ωB97M-V/SMD//B3LYP-D4 gives Si-N bond breaking by HF(aq) together with H₃O⁺(aq) in a cluster model of polysilazane or H-rich silicon nitride (SiH(NH₂)₂-NHSiH₃) (associative mechanism, 3 additional explicit waters, preformed etchant complex at 1 mol/L) (remark: this method missed its lab check; probably overstates the barrier, as another protonated group would leave first; ωB97M-V's Si-N barriers are far below those from measured etch rates) a gas-phase ΔE_el part of the activation Gibbs energy at 25 °C of 17.3 kJ/mol, a continuum solvation term of the activation Gibbs energy ΔG‡ at 25 °C of 9.5 kJ/mol, a vibrational zero-point term in the activation Gibbs energy at T = 25 °C of -5.3 kJ/mol, a thermal enthalpy component of the free energy barrier at 25 °C of -5.9 kJ/mol and a −TΔ‡S (25 °C) of 10.5 kJ/mol.
ωB97M-V/SMD//B3LYP-D4 gives the aqueous oxidation of the Si-Si bond of Si(SiH3)2(OH)-SiH3 (a cluster model of silicon) by HO2⁻ (4 further explicit waters, etchant at 1 mol/L, multistep oxidation) (remark: this method missed its lab check) a gas-phase ΔE_el part of the activation Gibbs energy at 25 °C of 25.0 kJ/mol, a continuum solvation term of the activation Gibbs energy ΔG‡ at 25 °C of 3.6 kJ/mol, a vibrational zero-point term in the activation Gibbs energy at T = 25 °C of -1.0 kJ/mol, a thermal enthalpy component of the free energy barrier at 25 °C of -2.7 kJ/mol and a −TΔ‡S (25 °C) of 9.9 kJ/mol.